DFT results

## monoclinic β polymorph of Ga₂O₃ (C2/m) with Ga-site Re doping (site fraction 4.17%, dopant density 1.6×10²¹/cm³), neutral dopant in a periodic supercell, site coordinated by 6 O, undoped r2SCAN lattice parameters, C_s site symmetry, without SOC
LAK on r2SCAN geometries results
remark: the same calculation in HSE06 missed its lab check; dopant states pin the Fermi level, so the carrier count is an estimate
calculated change in the band gap on doping (between the host-like band edges): 0.130 eV

## 2H-WSe₂ (P63/mmc) with a substitutional Re_W density of 5.0×10²⁰ cm⁻³ (3.12% of the W sublattice), bulk vdW solid, neutral dopant array, undoped-host lattice parameters from r2SCAN+rVV10, site point group mm2, SOC off
TASK on r2SCAN+rVV10 geometries results
remark: not checked against measurements; another form is close in energy, and other methods may prefer it; other states lie between the host-like edges
calculated change in the band gap on doping (between the host-like band edges): 0.000 eV

## BP (F-43m) with Se on 3.12% of the P sites (1.3×10²¹ cm⁻³), periodic array of neutral dopants, at the undoped r2SCAN lattice, no spin-orbit coupling
HSE06 on r2SCAN geometries results
remark: this method missed its lab check
calculated change in the band gap on doping (between the host-like band edges): -0.039 eV

## Ga-site-doped GaSb (F-43m) with 5.5×10²⁰ Sn atoms per cm³ (3.12% of that sublattice), periodic impurity array (q = 0), undoped r2SCAN+rVV10 latt. params., w/o SOC
r²SCAN results
remark: the same calculation in HSE06 missed its lab check
calculated change in the band gap on doping (between the host-like band edges): -0.006 eV

## Cd-site-doped CdTe (F-43m) with 2.3×10²⁰ Na atoms per cm³ (1.56% of that sublattice), periodic impurity array (q = 0), undoped r2SCAN+rVV10 latt. params., w/o SOC
TASK on r2SCAN geometries results
remark: the same calculation in HSE06 missed its lab check
calculated change in the band gap on doping (between the host-like band edges): 0.017 eV

## MgZnO₂:In (space group Pmc2₁) with In substituting 12.5% of Zn, [In_Zn] = 2.6×10²¹ cm⁻³, ordered alloy, neutral dopants in a periodic supercell, undoped r2SCAN lattice parameters, without SOC
TASK on r2SCAN geometries results
remark: the same calculation in HSE06 missed its lab check
calculated change in the band gap on doping (between the host-like band edges): -0.482 eV

## γ-polytype InSe (R3m) where Sn occupies 2% of the In sites, dopant density 3.4 × 10²⁰ cm⁻³, bulk layered crystal, periodic array of neutral dopants, site beside 3 Se and 1 In (in its layer's upper half, along z), at the undoped r2SCAN+rVV10 lattice, site symmetry m, no spin-orbit coupling
TASK on r2SCAN+rVV10 geometries results
remark: not checked against measurements; another form is close in energy, and other methods may prefer it; other states lie between the host-like edges
calculated change in the band gap on doping (between the host-like band edges): -0.023 eV

## MgZnO₂:Al (space group Pmc2₁) with Al substituting 12.5% of Zn, [Al_Zn] = 2.6×10²¹ cm⁻³, ordered alloy, neutral dopants in a periodic supercell, undoped r2SCAN lattice parameters, without SOC
TASK on r2SCAN geometries results
remark: the same calculation in HSE06 missed its lab check
calculated change in the band gap on doping (between the host-like band edges): -0.101 eV